Computed values

Formula, Space group, Functional, Result
BaNiB2O5, P1, r²SCAN+U shifted to the HSE06 gap, n(0) 1.70; high-frequency dielectric constant 2.90; n(589 nm) 1.72; zero-frequency electronic birefringence Δn(0) 0.092; birefringence at 589 nm 0.100; Abbe no. 48
YCu2ScTe4, P2/m, r²SCAN+rVV10 shifted to the HSE06 gap, n(0) 3.30; high-frequency dielectric constant 10.9; n(589 nm) 4.15; zero-frequency electronic birefringence Δn(0) 0.126; birefringence at 589 nm 0.849; photon energy hν at the 1 per micron onset of direct absorption 1.57 eV
BiCmTe₃, R3m, r²SCAN+rVV10 shifted to the HSE06 gap, n(0) 3.77; high-frequency dielectric constant 14.2; n(589 nm) 4.83; zero-frequency electronic birefringence Δn(0) 0.239; birefringence at 589 nm 0.152; photon energy hν at the 1 per micron onset of direct absorption 1.38 eV
Ba₃Al₂P₄ (barium aluminum phosphide), Pnma, r²SCAN+rVV10 shifted to the HSE06 gap, n(0) 2.80; high-frequency dielectric constant 7.82; n(589 nm) 3.24; zero-frequency electronic birefringence Δn(0) 0.080; birefringence at 589 nm 0.133; photon energy hν at the 1 per micron onset of direct absorption 2.14 eV
Ba1 Bi1 I1 O2, Cmcm, r²SCAN shifted to the HSE06 gap, n(0) 2.09; high-frequency dielectric constant 4.37; n(589 nm) 2.16; zero-frequency electronic birefringence Δn(0) 0.102; birefringence at 589 nm 0.111; Abbe no. 22
YAgS₂ (yttrium silver sulfide), P2/m, r²SCAN shifted to the HSE06 gap, n(0) 2.45; high-frequency dielectric constant 5.99; n(589 nm) 2.61; zero-frequency electronic birefringence Δn(0) 0.082; birefringence at 589 nm 0.105; Abbe no. 11
Ca₆PbO₈ (calcium lead oxide), Fm3̄m, r²SCAN shifted to the HSE06 gap, n(0) 1.87; high-frequency dielectric constant 3.51; n(589 nm) 1.92; Abbe no. 26; photon energy hν at the 1 per micron onset of direct absorption 3.63 eV; calculated onset–gap separation (E_onset − E_gap) 0.28 eV
Ag1 B1 Se2, Cm, r²SCAN+rVV10 shifted to the HSE06 gap, n(0) 2.50; high-frequency dielectric constant 6.26; n(589 nm) 2.84; zero-frequency electronic birefringence Δn(0) 0.232; birefringence at 589 nm 0.292; photon energy hν at the 1 per micron onset of direct absorption 1.88 eV
Bi1 Br1 Mn1 Se2, C2/m, r²SCAN+rVV10 shifted to the HSE06 gap, n(0) 3.01; high-frequency dielectric constant 9.06; n(589 nm) 3.49; zero-frequency electronic birefringence Δn(0) 0.341; birefringence at 589 nm 0.555; photon energy hν at the 1 per micron onset of direct absorption 2.30 eV
Ba2Ag2Se3, C2/m, r²SCAN+rVV10 shifted to the HSE06 gap, n(0) 2.52; high-frequency dielectric constant 6.36; n(589 nm) 2.81; zero-frequency electronic birefringence Δn(0) 0.101; birefringence at 589 nm 0.150; photon energy hν at the 1 per micron onset of direct absorption 2.19 eV
Fr2BiCuBr6, Fm-3m, r²SCAN+rVV10 shifted to the HSE06 gap, n(0) 2.29; high-frequency dielectric constant 5.26; n(589 nm) 2.56; photon energy hν at the 1 per micron onset of direct absorption 2.81 eV; calculated onset–gap separation (E_onset − E_gap) 1.18 eV; photon energy hν at the 10 per micron onset of direct absorption 2.86 eV
Li₄TcO₄ (lithium technetium oxide), P1̄, r²SCAN shifted to the HSE06 gap, n(0) 2.06; high-frequency dielectric constant 4.24; n(589 nm) 2.15; zero-frequency electronic birefringence Δn(0) 0.356; birefringence at 589 nm 0.455; Abbe no. 15
NbVO₄ (niobium vanadium oxide), C2/c, r²SCAN+U shifted to the HSE06 gap, n(0) 2.47; high-frequency dielectric constant 6.11; n(589 nm) 2.68; zero-frequency electronic birefringence Δn(0) 0.240; birefringence at 589 nm 0.312; photon energy hν at the 1 per micron onset of direct absorption 2.33 eV
ordered ScSBr₀.₅Cl₀.₅, Pmm2, r²SCAN+rVV10 shifted to the HSE06 gap, n(0) 2.26; high-frequency dielectric constant 5.12; n(589 nm) 2.40; zero-frequency electronic birefringence Δn(0) 0.188; birefringence at 589 nm 0.265; Abbe no. 12
Na6MgH8, Fm-3m, r²SCAN shifted to the HSE06 gap, n(0) 1.64; high-frequency dielectric constant 2.69; n(589 nm) 1.68; Abbe no. 21; photon energy hν at the 1 per micron onset of direct absorption 4.96 eV; calculated onset–gap separation (E_onset − E_gap) 0.31 eV
K2 O5 Te2, P2₁/c, r²SCAN shifted to the HSE06 gap, n(0) 1.87; high-frequency dielectric constant 3.50; n(589 nm) 1.92; zero-frequency electronic birefringence Δn(0) 0.088; birefringence at 589 nm 0.097; Abbe no. 26
Cs₃TlFe₂Cl₈ (cesium thallium iron chloride), C2, r²SCAN+U+rVV10 shifted to the HSE06 gap, n(0) 1.73; high-frequency dielectric constant 2.98; n(589 nm) 1.76; zero-frequency electronic birefringence Δn(0) 0.012; birefringence at 589 nm 0.013; Abbe no. 31
As2 Na8 Se1, C2/m, r²SCAN+rVV10 shifted to the HSE06 gap, n(0) 2.55; high-frequency dielectric constant 6.48; n(589 nm) 2.82; zero-frequency electronic birefringence Δn(0) 0.079; birefringence at 589 nm 0.255; photon energy hν at the 1 per micron onset of direct absorption 1.10 eV
Cs3HoTm2Se6, C2/m, r²SCAN+rVV10 shifted to the HSE06 gap, n(0) 2.28; high-frequency dielectric constant 5.21; n(589 nm) 2.42; zero-frequency electronic birefringence Δn(0) 0.061; birefringence at 589 nm 0.084; Abbe no. 12
F1 La1 Mo2 O7, P2/c, r²SCAN shifted to the HSE06 gap, n(0) 1.96; high-frequency dielectric constant 3.83; n(589 nm) 2.01; zero-frequency electronic birefringence Δn(0) 0.030; birefringence at 589 nm 0.037; Abbe no. 25
Ba1 O2 Pb2 Te1, P2₁/m, r²SCAN+rVV10 shifted to the HSE06 gap, n(0) 2.66; high-frequency dielectric constant 7.09; n(589 nm) 3.05; zero-frequency electronic birefringence Δn(0) 0.257; birefringence at 589 nm 0.535; photon energy hν at the 1 per micron onset of direct absorption 2.37 eV
Li₃GaAs₂ (lithium gallium arsenide), Ibam, r²SCAN shifted to the HSE06 gap, n(0) 3.04; high-frequency dielectric constant 9.26; n(589 nm) 3.67; zero-frequency electronic birefringence Δn(0) 0.359; birefringence at 589 nm 0.720; photon energy hν at the 1 per micron onset of direct absorption 1.99 eV
Li₃Nb₄O₁₂ (lithium niobium oxide), P1, r²SCAN shifted to the HSE06 gap, n(0) 2.22; high-frequency dielectric constant 4.92; n(589 nm) 2.43; zero-frequency electronic birefringence Δn(0) 0.119; birefringence at 589 nm 0.224; photon energy hν at the 1 per micron onset of direct absorption 2.15 eV
Al2 B2 O7 Rb2, P2₁/c, r²SCAN shifted to the HSE06 gap, n(0) 1.53; high-frequency dielectric constant 2.34; n(589 nm) 1.54; zero-frequency electronic birefringence Δn(0) 0.020; birefringence at 589 nm 0.021; Abbe no. 73